First-principles data

- BaRuCoO5(1 1 0) slab (C2/c), d_slab = 10.4 Å: WC (remark: doubtful: it includes the strain energy of another functional's geometry) surface energy 0.72 J/m²